DFT results

## oxygen vacancy with incorporated hydrogen near the interface between amorphous La2O3 and the amorphous SiO2 beneath it, 0.3 Å into the amorphous SiO2 from interface 1
DFT-HSE06 results
remark: one site in one model; not checked against measurements
H binding energy relative to interstitial H 3.5 Å into a-SiO2, positive if bound, EF at midgap of a-La2O3: 0.96 eV